First-principles data

Compound  Method  Remark  out-of-plane migration barrier through the layer from the landing site [eV]
one Au atom on free-standing graphene with a six-atom hole (one ring)  r²SCAN+rVV10  not checked against measurements; the atom falls into the opening, which then holds it; leaving the opening costs more  0.00